First-principles data

Formula & Space group & Case & Method & Remark & Result & measured \\
\hline
In2Pd8Se & #123 & - & DFT (LDA) & - & E_form -0.43 eV atom⁻¹ & - \\
PtGe3SSe3 & #160 & - & DFT-r2SCAN & - & density of electronic states g(E) within roughly 0.2 eV on either side of the Fermi level 0.612 states/eV per atom & - \\
zirconium orthosilicate (ZrSiO4) & #22 & - & DFT-r2SCAN & doubtful: it includes the strain energy of another functional's geometry & E_form -3.22 eV atom⁻¹ & ZrSiO4 (zircon, I41/amd): formation enthalpy = -2033.4 kJ/mol (298 K) \\
Ni3PdGe4 & #6 & - & PET-OMat-S (machine-learned potential) & - & G_Hill 47.86 GPa; Hill-averaged Young's modulus 127.8 GPa & - \\
Zr2MgAs3Cl & #123 & - & AM05 & - & c33 201.3 GPa; c44 26.62 GPa; Poisson's ratio (Voigt–Reuss–Hill average) 0.276; speed of sound (longitudinal, polycrystalline) 5.366 km/s; transverse acoustic velocity v_T in polycrystalline form 2.983 km/s; θ_D^el 354.8 K & - \\
NaTmO2 & I41/amd & -3% biaxial strain in the (001) plane & DFT-PBE & - & strain perpendicular to the (001) plane 3.900 % & - \\
TiTa2C2 & #166 & - & WC & - & computed band gap E_g 0.00 eV & - \\
CoPdB2 & #31 & - & DFT-PBEsol & - & E_form -0.23 eV atom⁻¹ & - \\
CoPd2Ni & P2/m & - & PET-OMat-S (machine-learned potential) & - & E_form 0.08 eV atom⁻¹ & - \\
ScTaO4 & Cmc21 & at 10 GPa & DFT-PBEsol & - & V/N 11.6 Å³/atom & - \\
Ti3SrBa2O9 & #65 & +2.4% uniaxial strain along [100] & DFT-r2SCAN & - & maximum first-shell Ti–neighbour separation r_max 2.030 Å; ⟨ε_⊥⟩ -0.513 % & - \\
VMnO4 & #65 & - & DFT-PBEsol & - & total magnetic moment per atom 0.49 μ_B/atom & - \\